Computed values

cubic B6Mg4O12Se (I-43m, no. 217) (evaluated at temperature T = 600 K) was studied in r2SCAN meta-GGA, where its lattice component of thermal conductivity (κl) equals 6.9 W/m·K, its phonon thermal conductivity of the isotopically pure crystal equals 7.0 W/m·K, its polycrystalline lattice thermal conductivity (100 nm grain size) equals 5.0 W/m·K, its lattice component of thermal diffusivity equals 2.0 mm²/s, its constant-volume heat capacity equals 3.42 MJ/(m³ K) and its heat-capacity-weighted anharmonic linewidth (% of frequency) equals 2.5. monoclinic Cl8K2Mn3 (C2/m, no. 12) (evaluated at temperature T = 300 K) was studied in r2SCAN+U+rVV10, where its lattice thermal conductivity along the a axis equals 1.1 W/m·K, its lattice thermal conductivity along [010] equals 1.2 W/m·K and its c-axis phonon thermal conductivity kph equals 1.5 W/m·K. tetragonal Cs4O10Pa3 (I4/mmm, no. 139) (evaluated at temperature T = 300 K) was studied in r2SCAN meta-GGA (remark: metallic, and in good metals electrons carry most of the heat; the lattice part leaves out scattering by electrons, so may be too high), where its lattice thermal conductivity along the a axis equals 4.3 W/m·K, its lattice thermal conductivity along [010] equals 4.3 W/m·K and its c-axis phonon thermal conductivity kph equals 0.93 W/m·K. In8SbAs7 (F-43m) (at 300 K) was studied in r2SCAN+rVV10, where its lattice component of thermal conductivity (κl) equals 16 W/m·K, its phonon thermal conductivity of the isotopically pure crystal equals 16 W/m·K, its polycrystalline lattice thermal conductivity (100 nm grain size) equals 5.4 W/m·K, its lattice component of thermal diffusivity equals 12 mm²/s, its constant-volume heat capacity equals 1.37 MJ/(m³ K) and its heat-capacity-weighted anharmonic linewidth (% of frequency) equals 1.0. monoclinic CrNO (C2/m, no. 12) (evaluated at temperature T = 300 K) was studied in r2SCAN meta-GGA, where its lattice component of thermal conductivity (κl) equals 36 W/m·K, its phonon thermal conductivity of the isotopically pure crystal equals 37 W/m·K, its polycrystalline lattice thermal conductivity (100 nm grain size) equals 21 W/m·K, its lattice component of thermal diffusivity equals 11 mm²/s, its constant-volume heat capacity equals 3.24 MJ/(m³ K) and its heat-capacity-weighted anharmonic linewidth (% of frequency) equals 0.68. Within r2SCAN meta-GGA, rhombohedral AlB6O18ScSr6 (R-3, no. 148) (evaluated at temperature T = 300 K) is found to have a lattice thermal conductivity along the a axis of 2.6 W/m·K, a lattice thermal conductivity along [010] of 2.6 W/m·K and a c-axis phonon thermal conductivity kph of 3.5 W/m·K. monoclinic CaI4Sn (C2/m, no. 12) (evaluated at temperature T = 300 K) was studied in r2SCAN+rVV10, where its lattice component of thermal conductivity (κl) equals 1.0 W/m·K, its phonon thermal conductivity of the isotopically pure crystal equals 1.0 W/m·K, its polycrystalline lattice thermal conductivity (100 nm grain size) equals 0.84 W/m·K, its lattice component of thermal diffusivity equals 1.0 mm²/s, its constant-volume heat capacity equals 1.00 MJ/(m³ K) and its heat-capacity-weighted anharmonic linewidth (% of frequency) equals 3.6. Within r2SCAN meta-GGA, SrGe2P2 (P42mc) (at 300 K) is found to have a lattice component of thermal conductivity (κl) of 1.5 W/m·K, a phonon thermal conductivity of the isotopically pure crystal of 1.5 W/m·K, a polycrystalline lattice thermal conductivity (100 nm grain size) of 1.1 W/m·K, a lattice component of thermal diffusivity of 0.95 mm²/s, a constant-volume heat capacity of 1.61 MJ/(m³ K) and a heat-capacity-weighted anharmonic linewidth (% of frequency) of 2.7. Within r2SCAN+rVV10, orthorhombic Cs2NaP2Sc (Ibam, no. 72) (evaluated at temperature T = 300 K) is found to have a lattice thermal conductivity along the a axis of 1.7 W/m·K, a lattice thermal conductivity along [010] of 0.95 W/m·K and a c-axis phonon thermal conductivity kph of 2.5 W/m·K. monoclinic MgN5O2P3Sr (P21/c, no. 14) (evaluated at temperature T = 300 K) was studied in r2SCAN meta-GGA, where its lattice thermal conductivity along the a axis equals 3.8 W/m·K, its lattice thermal conductivity along [010] equals 4.3 W/m·K and its c-axis phonon thermal conductivity kph equals 3.1 W/m·K. Bi2CuIrO8 (Cmmm) (at 600 K) was studied in r2SCAN meta-GGA (remark: metallic, and in good metals electrons carry most of the heat; the lattice part leaves out scattering by electrons, so may be too high), where its lattice component of thermal conductivity (κl) equals 3.1 W/m·K, its phonon thermal conductivity of the isotopically pure crystal equals 3.1 W/m·K, its polycrystalline lattice thermal conductivity (100 nm grain size) equals 2.6 W/m·K, its lattice component of thermal diffusivity equals 0.98 mm²/s, its constant-volume heat capacity equals 3.15 MJ/(m³ K) and its heat-capacity-weighted anharmonic linewidth (% of frequency) equals 6.5. cubic CEu2I3LiN2 (Fd-3m, no. 227) (evaluated at temperature T = 300 K) was studied in r2SCAN meta-GGA, where its lattice component of thermal conductivity (κl) equals 0.71 W/m·K, its phonon thermal conductivity of the isotopically pure crystal equals 0.71 W/m·K, its polycrystalline lattice thermal conductivity (100 nm grain size) equals 0.63 W/m·K, its lattice component of thermal diffusivity equals 0.49 mm²/s, its constant-volume heat capacity equals 1.45 MJ/(m³ K) and its heat-capacity-weighted anharmonic linewidth (% of frequency) equals 6.4.